DFT results

Calculations on YPt8As2 (space group C2/m) with r²SCAN yield a r2SCAN electron-phonon resistivity at room temperature in the lowest-resistivity direction of 34.27 μΩ-cm.
With r²SCAN, we obtain for Er3Tl4 (space group R-3) a r2SCAN electron-phonon resistivity at room temperature in the lowest-resistivity direction of 85.67 μΩ-cm, a resistivity anisotropy ρ_max/ρ_min (r2SCAN) of 1.39, a phonon-limited resistivity at 77 K from the Ziman formula (r2SCAN) of 24.76 μΩ-cm, a temperature coefficient of the phonon-limited resistivity at room temperature in r2SCAN of 0.338 % per K, a Drude mean free time of electrons at room temperature from the r2SCAN functional of 4.5 fs and a ħω_p (r²SCAN) of 3.22 eV.
With r²SCAN, we obtain for ScGe2 (space group Cmcm) a r2SCAN electron-phonon resistivity at room temperature in the lowest-resistivity direction of 13.59 μΩ-cm, a resistivity anisotropy ρ_max/ρ_min (r2SCAN) of 2.43, a phonon-limited resistivity at 77 K from the Ziman formula (r2SCAN) of 2.95 μΩ-cm, a temperature coefficient of the phonon-limited resistivity at room temperature in r2SCAN of 0.363 % per K, a Drude mean free time of electrons at room temperature from the r2SCAN functional of 8.1 fs and a ħω_p (r²SCAN) of 5.58 eV.
With r²SCAN, we obtain for ZrNb2C2 (space group Immm) a r2SCAN electron-phonon resistivity at room temperature in the lowest-resistivity direction of 12.03 μΩ-cm.
With r²SCAN, we obtain for Nb4SiC3 MAX phase a r2SCAN electron-phonon resistivity at room temperature in the lowest-resistivity direction of 37.24 μΩ-cm.
Calculations on Zr4NbC5 (space group C2/m) with r²SCAN yield a r2SCAN electron-phonon resistivity at room temperature in the lowest-resistivity direction of 20.43 μΩ-cm, a resistivity anisotropy ρ_max/ρ_min (r2SCAN) of 1.20, a phonon-limited resistivity at 77 K from the Ziman formula (r2SCAN) of 1.74 μΩ-cm, a temperature coefficient of the phonon-limited resistivity at room temperature in r2SCAN of 0.476 % per K, a Drude mean free time of electrons at room temperature from the r2SCAN functional of 11.5 fs and a ħω_p (r²SCAN) of 4.35 eV.
Calculations on Sc6N5 (space group C2/m) with r²SCAN yield a r2SCAN electron-phonon resistivity at room temperature in the lowest-resistivity direction of 16.33 μΩ-cm.
Calculations on Cu2Te2Se (space group P-1) with r²SCAN yield a r2SCAN electron-phonon resistivity at room temperature in the lowest-resistivity direction of 71.79 μΩ-cm.